{"compound": "Rh(C2H4)_ad on the RhAl(110) facet terminated by both Al and Rh and already bearing AlCl at a surface density of 5.9 nm⁻²", "system": "1.01 nm² cell", "method": "rev-vdW-DF2", "remark": "an adsorbed state may be short-lived", "smallest bond length between Rh of the adsorbate and Al of the surface [Å]": 2.49, "nearest-neighbor distance from adsorbate Rh to surface Rh [Å]": 2.89, "maximum Rh-C bond length within the adsorbate [Å]": 2.24, "C–H bond length in the adsorbate [Å]": 1.09, "adsorbate C–C bond length [Å]": 1.40}